Calculated properties

r2SCAN gives a Zn atom (bonded to 4 O; 2.46 Å from the defect) at an O vacancy (charge 0; the missing O was bonded to 1 In and 3 Zn; nearest metals Zn at 1.4 Å, Zn at 1.8 Å, In at 2.0 Å, Zn at 2.5 Å and Zn at 3.1 Å) in amorphous indium zinc oxide with an atomic In:Zn ratio of 1:3 (remark: such values missed their lab check; a learned potential made the glass; the structure isn't a minimum in HSE06; the sign means little, as η is near 1) a ⁶⁷Zn C_Q of 15.0 MHz and an EFG asymmetry parameter η of 0.97.
LAK on r2SCAN geometries predicts that a Zn atom (neighbours O at 1.90, 1.94, 1.97 and 2.01 Å; nearest metal Ga at 2.67 Å; 2.49 Å from the defect) at interstitial H (charge +1; as a hydroxyl; nearest metals Zn at 2.3 Å, Zn at 2.5 Å, In at 2.7 Å, Ga at 2.9 Å and Ga at 3.0 Å) in amorphous phase of In-Ga-Zn-O with 2:2:1 cation stoichiometry (remark: such values missed their lab check; a learned potential made the glass; includes a lasting rearrangement of the glass) has a ⁶⁷Zn C_Q of -22.9 MHz and an EFG asymmetry parameter η of 0.38.
r2SCAN predicts that a Zn atom (bonded to 4 O; 2.49 Å from the defect) at interstitial H (charge +1; as a hydroxyl; nearest metals Ga at 2.5 Å, Zn at 2.5 Å, Ga at 2.7 Å, Ga at 3.4 Å and In at 3.4 Å) in amorphous InGaZnO4 generated with a cooling rate of 270 K/ps (remark: such values missed their lab check; a learned potential made the glass) has a ⁶⁷Zn C_Q of -21.1 MHz and an EFG asymmetry parameter η of 0.71.
LAK on r2SCAN geometries predicts that a Zn atom (neighbours O at 1.98, 2.00 and 2.05 Å; H at 1.62 Å; nearest metal Zn at 3.00 Å; 1.62 Å from the defect) at an O vacancy holding one H (charge -1; as H on metal; the missing O was bonded to 1 Ga and 2 Zn; nearest metals Ga at 1.5 Å, Zn at 1.7 Å, Zn at 1.8 Å, Zn at 2.7 Å and Ga at 3.3 Å) in amorphous phase of In-Ga-Zn-O with 1:3:6 cation stoichiometry (remark: such values missed their lab check; a learned potential made the glass; metals trap two of the electrons, and in HSE06 such forms are almost never as stable as charge +1) has a ⁶⁷Zn C_Q of 18.3 MHz and an EFG asymmetry parameter η of 0.45.
HSE06 on r2SCAN geometries predicts that a Zn atom (bonded to 5 O; to 4 O without the defect; 2.17 Å from the defect) at an O vacancy (charge +2; the missing O was bonded to 1 Ga and 3 Zn; nearest metals Ga at 2.1 Å, Zn at 2.2 Å, Zn at 2.2 Å, Zn at 2.2 Å and Ga at 3.0 Å) in amorphous gallium zinc oxide with an atomic Ga:Zn ratio of 1:1 (remark: such values missed their lab check; a learned potential made the glass; includes a lasting rearrangement of the glass) has a ⁶⁷Zn C_Q of 28.6 MHz.
r2SCAN predicts that a Zn atom (bonded to 5 O; 3.37 Å from the defect) at interstitial H (charge +1; as a hydroxyl; nearest metals Zn at 2.4 Å, In at 2.5 Å, In at 2.6 Å, In at 2.7 Å and In at 2.7 Å) in amorphous phase of In-Ga-Zn-O with 4:1:1 cation stoichiometry (remark: such values missed their lab check; a learned potential made the glass) has a ⁶⁷Zn C_Q of 40.8 MHz and an EFG asymmetry parameter η of 0.65.
r2SCAN gives a Zn atom (bonded to 4 O; 3.99 Å from the defect) at an O vacancy holding two H (charge +2; as one H on metal and a hydroxyl; the missing O was bonded to 4 In; nearest metals In at 2.0 Å, In at 2.3 Å, In at 2.4 Å, In at 2.7 Å and In at 3.6 Å) in amorphous phase of In-Ga-Zn-O with 2:1:1 cation stoichiometry (remark: such values missed their lab check; a learned potential made the glass) a ⁶⁷Zn C_Q of 18.0 MHz and an EFG asymmetry parameter η of 0.66.
r2SCAN gives a Zn atom (bonded to 5 O; 2.71 Å from the defect) at interstitial H (charge -1; as H on metal; nearest metals Zn at 1.6 Å, Ga at 2.2 Å, Zn at 2.7 Å, Ga at 2.9 Å and In at 3.0 Å) in amorphous In-Ga-Zn oxide (In:Ga:Zn = 1:3:2) (remark: such values missed their lab check; a learned potential made the glass; usually not the lowest form at this charge) a ⁶⁷Zn C_Q of 22.1 MHz and an EFG asymmetry parameter η of 0.75.
HSE06 on r2SCAN geometries gives a Zn atom (bonded to 4 O; 3.74 Å from the defect) at interstitial H (charge +1; as a hydroxyl; nearest metals Zn at 2.3 Å, In at 2.6 Å, In at 2.7 Å, In at 2.8 Å and In at 2.9 Å) in amorphous phase of In-Ga-Zn-O with 5:1:3 cation stoichiometry (remark: such values missed their lab check; a learned potential made the glass; the sign means little, as η is near 1) a ⁶⁷Zn C_Q of -24.8 MHz.
LAK on r2SCAN geometries predicts that a Zn atom (bonded to 4 O; 3.66 Å from the defect) at an O vacancy holding two H (charge 0; as two H on metals; the missing O was bonded to 4 Zn; nearest metals Zn at 1.7 Å, Zn at 1.8 Å, Zn at 2.8 Å, Zn at 2.9 Å and Zn at 3.7 Å) in amorphous gallium zinc oxide with an atomic Ga:Zn ratio of 1:5 (remark: such values missed their lab check; a learned potential made the glass) has a ⁶⁷Zn C_Q of -16.4 MHz.
r2SCAN gives a Zn atom (bonded to 4 O at 1.86 to 2.08 Å) in amorphous phase of In-Ga-Zn-O with 3:1:2 cation stoichiometry (pristine structure from quench run 6) (remark: such values missed their lab check; a learned potential made the glass) a ⁶⁷Zn C_Q of -32.6 MHz and an EFG asymmetry parameter η of 0.54.
r2SCAN predicts that a Zn atom (bonded to 5 O; 3.70 Å from the defect) at an O vacancy holding one H (charge -1; as H on metal; the missing O was bonded to 1 In and 2 Zn; nearest metals Zn at 1.6 Å, Zn at 1.9 Å, In at 2.0 Å, Zn at 3.0 Å and Zn at 3.1 Å) in amorphous phase of In-Ga-Zn-O with 1:1:2 cation stoichiometry (remark: such values missed their lab check; a learned potential made the glass; it may ionize in a larger cell; metals trap two of the electrons, and in HSE06 such forms are almost never as stable as charge +1) has a ⁶⁷Zn C_Q of -32.9 MHz and an EFG asymmetry parameter η of 0.76.
r2SCAN gives a Zn atom (bonded to 4 O; 3.95 Å from the defect) at an O vacancy (charge 0; the missing O was bonded to 1 In, 1 Ga and 1 Zn; nearest metals Ga at 1.6 Å, Zn at 1.6 Å, In at 2.0 Å, In at 3.5 Å and Ga at 3.6 Å) in amorphous phase of In-Ga-Zn-O with 2:1:2 cation stoichiometry (remark: such values missed their lab check; a learned potential made the glass) a ⁶⁷Zn C_Q of 30.7 MHz and an EFG asymmetry parameter η of 0.20.
r2SCAN predicts that a Zn atom (bonded to 4 O; 3.41 Å from the defect) at an O vacancy holding one H (charge +1; as H on metal; the missing O was bonded to 4 Zn; nearest metals Zn at 2.0 Å, Zn at 2.1 Å, Zn at 2.2 Å, Zn at 2.6 Å and Zn at 3.6 Å) in amorphous indium zinc oxide with an atomic In:Zn ratio of 1:5 (remark: such values missed their lab check; a learned potential made the glass; includes a lasting rearrangement of the glass; the sign means little, as η is near 1) has a ⁶⁷Zn C_Q of 16.0 MHz and an EFG asymmetry parameter η of 0.93.
HSE06 on r2SCAN geometries gives a Zn atom (bonded to 5 O at 1.97 to 2.23 Å) in amorphous In-Ga-Zn oxide (In:Ga:Zn = 2:1:3) (defect-free, quenched sample 2) (remark: such values missed their lab check; a learned potential made the glass) a ⁶⁷Zn C_Q of 14.3 MHz.
r2SCAN predicts that a Zn atom (bonded to 5 O; 2.82 Å from the defect) at interstitial H (charge +1; as a hydroxyl; nearest metals Ga at 2.3 Å, Zn at 2.5 Å, Ga at 2.5 Å, Ga at 2.5 Å and Zn at 2.8 Å) in amorphous phase of In-Ga-Zn-O with 1:4:1 cation stoichiometry (remark: such values missed their lab check; a learned potential made the glass) has a ⁶⁷Zn C_Q of -16.9 MHz and an EFG asymmetry parameter η of 0.68.